* Na2AuAs (space group Cmcm), neutral missing gold atom, 32 atoms/cell: DFT-PBE (remark: doubtful) net magnetic moment of the simulation cell (spin only) 0.313 μ_B, maximum spin magnetic moment on a single atom 0.047 μ_B
* MnPd2Li (space group Fm-3m), neutral missing lithium atom, 32 atoms/cell: WC (remark: doubtful) net magnetic moment of the simulation cell (spin only) 35.65 μ_B
* CuPt-ordered GaAlAs2 (space group R3m), neutral missing arsenic atom (next to 1 Al and 3 Ga), 64 atoms/cell: DFT-PBE (remark: doubtful) net magnetic moment of the simulation cell (spin only) 0.500 μ_B, maximum spin magnetic moment on a single atom 0.029 μ_B
* SnGeSiN4 (space group Pm), substitutional gallium on the tin site (site 1 of 2), site fraction 1/4: DFT-r2SCAN (remark: doubtful) net magnetic moment of the simulation cell (spin only) 0.292 μ_B, maximum spin magnetic moment on a single atom 0.195 μ_B